With r2SCAN with spin–orbit coupling, we obtain for GeHF5 [Cc] a valence spin splitting of 0.00 meV and a conduction spin splitting of 0.00 meV.
Calculations on BaAg2ZrBr8 [P-1] with r2SCAN with spin–orbit coupling yield a valence spin splitting of 0.00 meV, a valence spin splitting coefficient α of 0.00 eV Å, a conduction spin splitting of 0.00 meV and a conduction spin splitting coefficient α of 0.00 eV Å.
Calculations on C16H12Br2F2S2 [P-1] with r2SCAN with spin–orbit coupling yield a valence spin splitting of 0.00 meV, a valence spin splitting coefficient α of 0.00 eV Å, a conduction spin splitting of 0.00 meV and a conduction spin splitting coefficient α of 0.00 eV Å.
With r2SCAN with spin–orbit coupling, we obtain for C3H8N10O4 [P-1] a valence spin splitting of 0.00 meV, a valence spin splitting coefficient α of 0.00 eV Å, a conduction spin splitting of 0.00 meV and a conduction spin splitting coefficient α of 0.00 eV Å.
With r2SCAN with spin–orbit coupling, we obtain for Na4BaP2 [R-3m] a valence spin splitting of 0.00 meV, a valence spin splitting coefficient α of 0.00 eV Å, a conduction spin splitting of 0.00 meV and a conduction spin splitting coefficient α of 0.00 eV Å.
Calculations on KSr2SbCl8 [P2/m] with r2SCAN with spin–orbit coupling yield a valence spin splitting of 0.00 meV, a valence spin splitting coefficient α of 0.00 eV Å, a conduction spin splitting of 0.00 meV and a conduction spin splitting coefficient α of 0.00 eV Å.
Calculations on MgAl4O7 [C2/c] with r2SCAN with spin–orbit coupling yield a valence spin splitting of 0.00 meV, a valence spin splitting coefficient α of 0.00 eV Å, a conduction spin splitting of 0.00 meV and a conduction spin splitting coefficient α of 0.00 eV Å.
With r2SCAN with spin–orbit coupling, we obtain for NaAl11O17 (sodium beta-alumina) [R3m] a valence spin splitting of 0.00 meV and a conduction spin splitting of 0.00 meV.
With r2SCAN with spin–orbit coupling, we obtain for C10H10N4O6Zn [P2_1/c] a valence spin splitting of 0.00 meV, a valence spin splitting coefficient α of 0.00 eV Å, a conduction spin splitting of 0.00 meV and a conduction spin splitting coefficient α of 0.00 eV Å.
With r2SCAN with spin–orbit coupling, we obtain for FrK2Ag3Sb2 [R-3m] a valence spin splitting of 0.00 meV, a valence spin splitting coefficient α of 0.00 eV Å, a conduction spin splitting of 0.00 meV and a conduction spin splitting coefficient α of 0.00 eV Å.
Calculations on C22H18N4O6 [P-1] with r2SCAN with spin–orbit coupling yield a valence spin splitting of 0.00 meV, a valence spin splitting coefficient α of 0.00 eV Å, a conduction spin splitting of 0.00 meV and a conduction spin splitting coefficient α of 0.00 eV Å.
With r2SCAN with spin–orbit coupling, we obtain for C12H14N4O5 [P-1] a valence spin splitting of 0.00 meV, a valence spin splitting coefficient α of 0.00 eV Å, a conduction spin splitting of 0.00 meV and a conduction spin splitting coefficient α of 0.00 eV Å.
With r2SCAN with spin–orbit coupling, we obtain for La2AsH3 [C2/m] a valence spin splitting of 0.00 meV, a valence spin splitting coefficient α of 0.00 eV Å, a conduction spin splitting of 0.00 meV and a conduction spin splitting coefficient α of 0.00 eV Å.
Calculations on Fr2TlScBr6 [Fm-3m] with r2SCAN with spin–orbit coupling yield a valence spin splitting of 0.00 meV, a valence spin splitting coefficient α of 0.00 eV Å, a conduction spin splitting of 0.00 meV and a conduction spin splitting coefficient α of 0.00 eV Å.
With r2SCAN with spin–orbit coupling, we obtain for ruarsite (RuAsS) [P21/c] a valence spin splitting of 0.00 meV, a valence spin splitting coefficient α of 0.00 eV Å, a conduction spin splitting of 0.00 meV and a conduction spin splitting coefficient α of 0.00 eV Å.
With r2SCAN with spin–orbit coupling, we obtain for Ra2OsO6 [Fm-3m] a valence spin splitting of 0.00 meV, a valence spin splitting coefficient α of 0.00 eV Å, a conduction spin splitting of 0.00 meV and a conduction spin splitting coefficient α of 0.00 eV Å.